crystal; symmetry; case; functional; remark; result
alpha-alumina; #167; substitutional Mo impurity at the Al site, overall spin moment 0 μB when the defect charge is -3, 1 μB when it is -4, metastable arrangement when it is -3; r²SCAN; "a lower electronic state was found; an unsure charge correction"; "configuration-coordinate difference ΔQ between the q = -3 and q = -4 equilibrium geometries 1.16 amu^½ Å; maximum displacement of any atom between the q = -3 and q = -4 geometries 0.09 Å"
wurtzite ZnO; P63mc; Cu on Zn's site next to Mg on Zn's site, charge +1, spin 1, about C1 symmetry, nucleus: O with 1 Cu at 1.89 Å and 3 Zn at 1.99 to 2.04 Å, 1.89 Å from the atom with the most spin; r2SCAN on HSE06 geometries; -; "¹⁷O quadrupolar coupling constant CQ -1.62 MHz; spin-up minus spin-down electron count in the atom's Voronoi cell 0.151 electrons"